First-principles data

[rSCAN] hcp cadmium, at a pressure of 1.5 GPa (remark: doubtful): mean Fermi velocity = 12.38 10⁵ m/s
[LDA] PtNi [Pmmn] (remark: doubtful): mean Fermi velocity = 2.390 10⁵ m/s
[PBEsol] alpha-tantalum hemicarbide [P-3m1], -1.5% isotropic strain within the (10-10) plane (remark: doubtful): mean Fermi velocity = 4.004 10⁵ m/s
[LDA] NbS [P63/mmc], started as wurtzite: mean Fermi velocity = 3.753 10⁵ m/s, energy relative to the NiAs type structure = 545.8 meV/atom
[r²SCAN] Ge₃Pu [Pm-3m] (remark: not the ground state): mean Fermi velocity = 3.694 10⁵ m/s, spin polarisation near the Fermi level = 39.28 %, largest spin moment on one atom = 4.804 μB
[N12-SX] AgBiSn [I4mm] (remark: doubtful): mean Fermi velocity = 11.17 10⁵ m/s
[vdW-DF-cx] Ag₂Ta [Immm]: mean Fermi velocity = 4.448 10⁵ m/s
[PBEsol] CdSb₂ [P-3m1] (remark: doubtful): mean Fermi velocity = 8.404 10⁵ m/s
[PBEsol] cubic tantalum nitride (remark: doubtful): mean Fermi velocity = 9.707 10⁵ m/s
[PBEsol] Au₂Nb [P6/mmm], +3% biaxial strain parallel to (0001), zero out-of-plane strain (remark: doubtful): mean Fermi velocity = 5.317 10⁵ m/s
[PBEsol] BSnZr₂ [R-3m] (remark: doubtful): mean Fermi velocity = 5.658 10⁵ m/s
[LDA] Sr2IrGe [R3m] (remark: doubtful): mean Fermi velocity = 3.787 10⁵ m/s
[PBEsol] HfPt₂Y [P4/mmm]: mean Fermi velocity = 4.560 10⁵ m/s
[vdW-DF-cx] Lu2IrCo [P4/mmm], at 5 GPa: mean Fermi velocity = 4.331 10⁵ m/s, spin polarisation near the Fermi level = 27.79 %, largest spin moment on one atom = 0.430 μB
[TPSS] Pd₃V [Pm-3m] (remark: doubtful): mean Fermi velocity = 2.234 10⁵ m/s
[r²SCAN] MnO₂Pt [R-3m] (remark: doubtful): mean Fermi velocity = 3.744 10⁵ m/s
[PBEsol] Ni3Ga [I4/mmm], -1.5% uniaxial strain along [110]: mean Fermi velocity = 1.894 10⁵ m/s, energy relative to the unstrained cell = 1.458 meV/atom, uniaxial stress, positive in tension = -2.489 GPa
[PBEsol] Y2ZnSi [P4/mmm], on the lattice of La2ZnSi: mean Fermi velocity = 3.604 10⁵ m/s
[HISS] MgAg2Zn [P4/mmm], on the lattice of MgAg2Sn (remark: doubtful): mean Fermi velocity = 14.32 10⁵ m/s
[PBEsol] CsCl-type MnPd, -1% isotropic strain within the (111) plane (remark: not the ground state; doubtful): mean Fermi velocity = 4.847 10⁵ m/s
[PBEsol] B2 CuPd: mean Fermi velocity = 2.927 10⁵ m/s
[AM05] AuSbSn [F-43m]: mean Fermi velocity = 6.777 10⁵ m/s
[OFR2] Zn2Al [Immm] (remark: doubtful): mean Fermi velocity = 12.65 10⁵ m/s
[SCAN] SiPd2 [I4/mmm], +2.25% shear strain between [100] and [001] (remark: doubtful): mean Fermi velocity = 8.263 10⁵ m/s
[r²SCAN] HfN (hafnium nitride) [P6₃/mmc], under uniaxial strain of -2.25% in the [0001] direction (remark: doubtful): mean Fermi velocity = 5.209 10⁵ m/s
[LDA] Al₃Ga [Pm-3m]: mean Fermi velocity = 12.92 10⁵ m/s
[WC] AgCrTi₂ [P4/mmm], constrained to the Zr₂CrAg lattice (remark: doubtful): mean Fermi velocity = 2.510 10⁵ m/s
[SCAN] BaIr [Cmcm] (remark: doubtful): mean Fermi velocity = 3.771 10⁵ m/s
[r²SCAN] MoNiV₂ [P4/mmm], at a pressure of 3 GPa (remark: doubtful): mean Fermi velocity = 2.444 10⁵ m/s
[PBEsol] CdMoZr₂ [P4/mmm] (remark: doubtful): mean Fermi velocity = 3.615 10⁵ m/s
[GAM] AlPbZnZr [Pmmm], -0.8% isotropic strain within the (001) plane (remark: doubtful): mean Fermi velocity = 5.857 10⁵ m/s
[PBEsol] BiPdSn [R3m] (remark: doubtful): mean Fermi velocity = 8.110 10⁵ m/s